Compound & Case & Functional & Remark & Result \\
\hline
fully NH-covered TiN(111), with NH on the N sites that continue the bulk lattice & Ti atom (in Cl3Ti; bonded to 3 Cl, and to 3 N of the surface) of the adsorbed product of the step N-H* + TiCl4 → N-TiCl3* + HCl, coverage 1.08 per nm² & RPBE ΔSCF on r2SCAN+rVV10 geometries & not checked against measurements; an idealized termination; the product may have lower forms; less sure for a transition metal in a compound & core-level Ti 2p3/2 binding-energy shift (relative to Ti bonded to 4 Cl in gaseous TiCl4, after adding the adsorbate-free surface's work function) -6.47 eV \\
pristine (001) facet of C54-type TiSi2 & surface Ti atom (bonded to 8 Si, and to Cl of the adsorbate; level with the adsorbate-free surface's top heavy atom; one of 3 alike) beside intact adsorbed Si2Cl6, coverage 0.64 per nm² & r2SCAN ΔSCF on r2SCAN+rVV10 geometries & its lab check passed, but had no case like this; the thin slab distorts; the surface is metastable, as it has a lower form; partly dissociated, with a bond stretched by over 18%; at best metastable, as a reacted form is lower; a bond of the surface opens & core-level Ti 2p3/2 binding-energy shift (relative to the substrate's own line) 0.59 eV; initial-state part of the Ti 2p3/2 shift (relative to the substrate's own line) 0.98 eV; final-state (screening) part of the Ti 2p3/2 shift (relative to the substrate's own line) -0.39 eV \\